DFT (PBEsol) gives rhombohedral CsRbSrTe2O8 (space group R3m, no. 160) a lowest zone-center optical phonon frequency (negative if imaginary) of -64.53 cm-1, a relative permittivity εr (electronic contribution, averaged over directions) of 3.131, a long-wavelength index of refraction (isotropic average) of 1.769 and a refractive index difference ne − no of -0.019.
PET-OMat-S (machine-learned potential) predicts that orthorhombic hafnium chromium nitride (Hf2CrN3) (space group Immm, no. 71) has a lowest zone-center optical phonon frequency (negative if imaginary) of -40.37 cm-1.
DFT (PBEsol) gives rhombohedral ordered InP0.875As0.125 (space group R3m, no. 160) a lowest zone-center optical phonon frequency (negative if imaginary) of 25.82 cm-1, a Tr(κL)/3 at 300 K of 30.57 W m⁻¹ K⁻¹, a κL (⊥ c, 300 K) of 32.07 W m⁻¹ K⁻¹, a lattice thermal conductivity parallel to c (300 K) of 27.58 W m⁻¹ K⁻¹ and a mean κ_lat of the monoisotopic crystal at T = 300 K of 30.72 W m⁻¹ K⁻¹.
DFT (r2SCAN) gives trigonal V-Ru compound V2Ru (space group P-3m1, no. 164) a lowest zone-center optical phonon frequency (negative if imaginary) of 208.2 cm-1.
PET-MAD-S 1.6 (machine-learned potential) gives tetragonal strontium lanthanum silver fluoride (Sr2LaAgF8) (space group I4/mmm, no. 139) a lowest zone-center optical phonon frequency (negative if imaginary) of 80.86 cm-1.
DFT (r2SCAN) gives inverse Heusler Mn2RuSn (space group F-43m, no. 216) a lowest zone-center optical phonon frequency (negative if imaginary) of 147.3 cm-1.
DFT (PBEsol) predicts that trigonal ordered Cs0.5K0.5Se0.5S0.5 (space group P3m1, no. 156) has a lowest zone-center optical phonon frequency (negative if imaginary) of 68.52 cm-1, a relative permittivity εr (electronic contribution, averaged over directions) of 3.518 and a long-wavelength index of refraction (isotropic average) of 1.876.
hybrid DFT (HSE06) gives tetragonal Ru-Co-Ni-Al compound RuCoNiAl3 (space group P4mm, no. 99) ((110) in-plane biaxial strain of -2%) a lowest zone-center optical phonon frequency (negative if imaginary) of 136.3 cm-1.
hybrid DFT (HSE06) gives orthorhombic W-Rh compound WRh2 (space group Immm, no. 71) a lowest zone-center optical phonon frequency (negative if imaginary) of 117.4 cm-1.
PET-MAD-S 1.6 (machine-learned potential) gives cubic francium silver gallium fluoride (Fr2AgGaF6) (space group Fm-3m, no. 225) ((111) in-plane biaxial strain of +1.5%) a lowest zone-center optical phonon frequency (negative if imaginary) of 60.96 cm-1.
DFT (PBEsol) predicts that cubic Co-Ni compound CoNi7 (space group Fm-3m, no. 225) has a lowest zone-center optical phonon frequency (negative if imaginary) of 148.7 cm-1.
EAM (force field) gives tetragonal Fe-Pt compound Fe4Pt5 (space group I4/mmm, no. 139) a lowest zone-center optical phonon frequency (negative if imaginary) of 61.65 cm-1.
MACE-MPA-0 (machine-learned potential) predicts that tetragonal Mn4HgSeTe4 (space group I-4, no. 82) (remark: not the ground state) has a lowest zone-center optical phonon frequency (negative if imaginary) of 42.66 cm-1.
PET-OMat-S (machine-learned potential) gives monoclinic Ga5N2PAs2 (space group Cm, no. 8) a lowest zone-center optical phonon frequency (negative if imaginary) of 65.85 cm-1.
DFT (PBEsol) gives orthorhombic Mg-Zr compound MgZr3 (space group Cmcm, no. 63) a lowest zone-center optical phonon frequency (negative if imaginary) of 68.38 cm-1, an electron-phonon coupling constant λ of 0.714 and a conduction-electron mean free path at 300 K of 1.742 nm.
MACE-MPA-0 (machine-learned potential) predicts that rhombohedral manganese lead oxide (MnPbO3) (space group R-3, no. 148) has a lowest zone-center optical phonon frequency (negative if imaginary) of 71.47 cm-1.
DFT (r2SCAN) gives rhombohedral CaYPS (space group R3m, no. 160) a lowest zone-center optical phonon frequency (negative if imaginary) of 143.8 cm-1, a Tr(κL)/3 at 300 K of 9.894 W m⁻¹ K⁻¹, a κL (⊥ c, 300 K) of 11.29 W m⁻¹ K⁻¹, a lattice thermal conductivity parallel to c (300 K) of 7.097 W m⁻¹ K⁻¹ and a mean κ_lat of the monoisotopic crystal at T = 300 K of 10.20 W m⁻¹ K⁻¹.
DFT (r2SCAN) gives rhombohedral HfSeH2 (space group R3m, no. 160) ((0001) in-plane biaxial strain of -1.5%) a lowest zone-center optical phonon frequency (negative if imaginary) of 174.1 cm-1.
HSE12 predicts that trigonal ordered Ba0.5Sr0.5ZnIn (space group P-3m1, no. 164) has a lowest zone-center optical phonon frequency (negative if imaginary) of 59.33 cm-1.
In the lab, NaIO3 (orthorhombic, Pnma) shows a refractive index of 1.58 (at 589 nm, least principal value). DFT (PBEsol) gives rhombohedral NaIO3 (space group R3m, no. 160) a lowest zone-center optical phonon frequency (negative if imaginary) of 44.19 cm-1, a relative permittivity εr (electronic contribution, averaged over directions) of 3.933 and a long-wavelength index of refraction (isotropic average) of 1.983.
DFT (PBEsol) predicts that antifluorite K2Te (+1.5% strain applied along the [001] axis) has a lowest zone-center optical phonon frequency (negative if imaginary) of 103.1 cm-1.
WC gives hexagonal potassium titanium hydride (K2TiH6) (space group P-62m, no. 189) a lowest zone-center optical phonon frequency (negative if imaginary) of 86.90 cm-1.
DFT (r2SCAN) gives tetragonal Co-Ru-Au compound CoRuAu2 (space group I-4m2, no. 119) a lowest zone-center optical phonon frequency (negative if imaginary) of 113.8 cm-1.
r2SCAN+D3(BJ) predicts that AlS (space group R-3m) has a lowest zone-center optical phonon frequency (negative if imaginary) of 92.89 cm-1, a Tr(κL)/3 at 300 K of 30.68 W m⁻¹ K⁻¹, a κL (⊥ c, 300 K) of 44.60 W m⁻¹ K⁻¹ and a mean κ_lat of the monoisotopic crystal at T = 300 K of 31.16 W m⁻¹ K⁻¹.